| Crystal | Case | Theory | Remark | Initial-state O 1s core-level binding energy shift relative to the O average in the defect-free film [eV] | Initial-state oxygen 1s core-electron binding energy minus that of the same atom without the defect [eV] |
|---|---|---|---|---|---|
| InGaZnO4 in the amorphous state | O atom (bonded to 2 In and 2 Zn; 3.95 Å from the defect) at interstitial H (charge -1; as a hydroxyl; nearest metals Zn at 2.3 Å, Ga at 2.3 Å, In at 2.6 Å, Ga at 2.7 Å and Ga at 3.2 Å) | DFT-r2SCAN | not checked against measurements; a learned potential made the glass; it may ionize in a larger cell; metals trap two of the electrons, and in HSE06 such forms are almost never as stable as charge +1; includes a lasting rearrangement of the glass; without the cell's charged background, about 0.2 eV higher per unit of positive charge; with the core hole its sign may differ | -0.33 | -0.23 |